{"formula": "K2SnGeCl6", "sg": "Pm", "case": "+0.75% biaxial strain in the (100) plane", "xc": "PBEsol", "remark": "doubtful", "hole mass (harmonic mean over directions) [m_e]": 0.697}
{"formula": "Li-Cd compound LiCd", "sg": "#166", "xc": "PBEsol", "density of states within about 0.2 eV of the Fermi level [states/eV per atom]": 0.358}
{"formula": "trinickel boride (Ni3B)", "sg": "#62", "case": "[010] axis strained uniaxially by -2.4%", "xc": "PET-OMat-S (machine-learned potential)", "energy relative to the unstrained cell [meV/atom]": 3.473, "uniaxial stress, positive in tension [GPa]": -5.080}
{"formula": "cobalt nickel tin sulfide (Co3Ni3Sn4S4)", "sg": "#8", "case": "under biaxial strain of -1.6% in the (001) plane", "xc": "PET-OMat-S (machine-learned potential)", "volume [Å³/atom]": 15.9}
{"formula": "Zr-Ti compound ZrTi", "sg": "#221", "case": "under an applied pressure of 5 GPa", "xc": "PET-OMat-S (machine-learned potential)", "volume [Å³/atom]": 19.0}
{"formula": "CdCsF2I", "sg": "#47", "case": "under biaxial strain of +1% in the (001) plane, other dimensions fixed", "xc": "PBE", "hole mass (harmonic mean over directions) [m_e]": 0.755, "energy relative to the unstrained cell [meV/atom]": 0.993, "mean in-plane stress, positive in tension [GPa]": 0.740}
{"formula": "gadolinium oxyselenide (Gd2O2Se)", "sg": "#164", "case": "[0001] axis strained uniaxially by -3.6%", "xc": "PBE", "mean electron mass [m_e]": 1.66}
{"formula": "lanthanum yttrium arsenide (LaY4As5)", "sg": "#166", "xc": "r²SCAN", "energy of formation [eV/atom]": -1.83}
{"formula": "HP3-silicon disulfide", "case": "under biaxial strain of +0.75% in the (001) plane", "xc": "LDA", "energy relative to the unstrained cell [meV/atom]": 0.090, "mean in-plane stress, positive in tension [GPa]": 0.141}
{"formula": "Au-Cu compound AuCu", "sg": "#59", "xc": "PBE", "density of states within about 0.2 eV of the Fermi level [states/eV per atom]": 0.272, "mean Fermi velocity [10⁵ m/s]": 10.46}
{"formula": "Ta2SiGe", "sg": "Pmm2", "case": "+1% uniaxial strain along [010]", "xc": "PBEsol", "remark": "without LO-TO splitting", "top optical phonon [cm-1]": 366}
{"formula": "lithium bismuth titanium oxide (LiBiTi2O6)", "sg": "#123", "xc": "MACE-MPA-0 (machine-learned potential)", "bulk modulus [GPa]": 169}